V5Co (space group Cmmm) by r²SCAN -> E_f -0.08 eV/atom
Cs2Sc2Bi2S (space group I4/mmm, #139) by r²SCAN+rVV10 -> E_f -1.17 eV/atom
C8H4KNO2 (space group P2_1/c, #14) by r²SCAN+rVV10 -> E_f -0.38 eV/atom
TiIrCu (space group Cmcm) by r²SCAN -> E_f -0.54 eV/atom
Sc3MnIn3Ge2 (space group P-62m, #189) by r²SCAN -> E_f -0.48 eV/atom
Zr4IrSi (space group P4/mcc, #124) by r²SCAN -> E_f -0.72 eV/atom
Ti3V2Mo3 (space group Immm, #71) by r²SCAN -> E_f -0.04 eV/atom
EuSbBS4 (space group Pnma, #62) by r²SCAN -> E_f -1.01 eV/atom